First-principles data

According to LDA, a sheet of Te2As2S (two layers, parallel, Te over Te) has a conduction band minimum below the vacuum level of 4.3 eV.
At the LDA level, a two-dimensional (2D) nanosheet of Pb2Bi2S5 (two monolayers stacked with a 180° twist, sulfur above sulfur) shows a conduction band minimum below the vacuum level of 5.5 eV.
According to LDA, a sheet of CaMgSbI (two layers, parallel, I over Ca) has a conduction band minimum below the vacuum level of 4.0 eV.
According to vdW-DF-cx, a two-dimensional (2D) nanosheet of ZrSeHI (bilayer, parallel stacking, Se over H) (remark: doubtful) has a conduction band minimum below the vacuum level of 2.7 eV.
According to r²SCAN+D3(BJ), a two-dimensional (2D) nanosheet of BSe has a conduction band minimum below the vacuum level of 2.9 eV.
According to LDA, a sheet of SnHgSe2 (two layers, parallel, Se over Se) (remark: doubtful) has a conduction band minimum below the vacuum level of 4.4 eV.
According to rVV10, a sheet of PbZnSeTe (remark: doubtful) has a conduction band minimum below the vacuum level of 4.5 eV.
At the HSE06+D3 level, a two-dimensional (2D) nanosheet of LaFI2 (bilayer, parallel stacking, I over I) shows a conduction band minimum below the vacuum level of 3.4 eV.
At the BEEF-vdW level, a two-dimensional (2D) nanosheet of NpO2F2 shows a conduction band minimum below the vacuum level of 7.6 eV.
According to rev-vdW-DF2, a two-dimensional (2D) nanosheet of WSTe (bilayer, parallel stacking, S over W) (remark: doubtful) has a conduction band minimum below the vacuum level of 3.3 eV.
According to PBEsol+D3, a two-dimensional (2D) nanosheet of Po2Bi2S (two monolayers stacked with a 180° twist, polonium above polonium) has a conduction band minimum below the vacuum level of 4.4 eV.
At the r²SCAN+D3(BJ) level, a sheet of VSe2H (two layers, turned 180°, Se over Se) shows a conduction band minimum below the vacuum level of 4.4 eV.
According to TASK, a two-dimensional (2D) nanosheet of PbAt2 (bilayer, parallel stacking, At over Pb) has a conduction band minimum below the vacuum level of 2.9 eV.
According to TM, a sheet of CrSCl (two layers, parallel, Cl over Cl) (remark: doubtful) has a conduction band minimum below the vacuum level of 5.5 eV.
At the LDA level, a two-dimensional (2D) nanosheet of SnZnS2 (remark: doubtful) shows a conduction band minimum below the vacuum level of 3.6 eV.
According to SCAN, a two-dimensional (2D) nanosheet of ordered AgBr0.5I0.5 (two monolayers stacked with a 180° twist, iodine over hollow sites) (remark: doubtful) has a conduction band minimum below the vacuum level of 4.8 eV.